Computed values

Q: What does PBE0 give for Ag₂MnGeS₄ [I-4]?
A: The calculated widest gap near the Fermi level is 2.997 eV, the calculated gap between filled and empty levels is 2.997 eV and the largest spin moment on one atom is 4.418 μB.

Task: estimate the HLE16 result for Al substituting for C in Ba3RhC3N3 [P63/m] (1 in 12).
Answer: largest spin moment on one atom 0.095 μB

Q: What does r²SCAN give for the Ta_Y defect (next to 12 Cu, 1 Ga and 3 Y) in Y₃Cu₈Ga [Cm] (1 in 9)?
A: The lattice constant a is 8.748 Å, the lattice constant b is 5.055 Å, the lattice constant c is 8.960 Å, the mean distance from the doped site to its 16 nearest neighbours is 3.068 Å and the change in volume per atom is -1.381 %.

Q: What does HSE give for the Li_Zn defect in Ni₂ZnAl₂ [P4/mbm] (12.5% Li)?
A: The density of states within about 0.4 eV of the Fermi level is 0.190 states/eV per atom.

Q: What does BEEF-vdW give for KLiS (11-20) [P6₃/mmc] (6.2 Å film)?
A: The ionization energy is 4.4 eV.

Task: estimate the MACE-MPA-0 (machine-learned potential) result for the Al_Zn defect (site 4 of 5) in Sr₂PtZn₇ [C222] (1 in 21).
Answer: substitution energy -0.1 eV

Q: What does GGA-PBEsol give for the neutral Cs_Sr defect in CsSrF₃ [P4/mbm] (40-atom cell, from the pure elements)?
A: The defect formation energy is 7.1 eV.

Task: estimate the HSE result for the neutral V_Zn defect in Hg₂Zn₂OF₆ [Fd-3m] (44-atom cell, from the pure elements) (remark: doubtful: it includes the strain energy of another functional's geometry).
Answer: defect formation energy 8.8 eV

Task: estimate the GGA-PBEsol result for the (110) surface of VGeO4 [I41md] (6.6 Å film).
Answer: work function 5.6 eV

Task: estimate the GGA-PBEsol result for a (10-10) surface slab of MgCd₂S₃ (about 10 Å thick ({211} on the underlying cubic axes), with Hg for the outermost Cd).
Answer: electron affinity 5.0 eV

Task: estimate the HSE result for the Li_Pd defect in Pd₂Cu₃ [C2/m] (1 in 12).
Answer: density of states within about 0.4 eV of the Fermi level 0.229 states/eV per atom

Task: estimate the r²SCAN result for CoNiAs (010) [Pnma] (3.5 Å film).
Answer: work function 4.5 eV